tetragonal AgLiMoO4 (I-4), (100) facet, film thickness 12.6 Å by HSE06 → specific surface energy 0.24 J m-2
BiHfSbZr, (11-20)-oriented slab, thickness ~10 Å, Sn replacing the outermost Bi atoms by r2SCAN → density of states within about 0.2 eV of the Fermi energy 0.615 states/eV per atom
triclinic Ag6Al2Ga4S7Se5 (P1) by PBEsol → mean atomic volume 22.1 Å3/atom
monoclinic Al3Ga2Zr (C2/c), (001) facet, film thickness 3.9 Å by HSE06 (remark: doubtful: it includes the strain energy of another functional's geometry) → specific surface energy 1.07 J m-2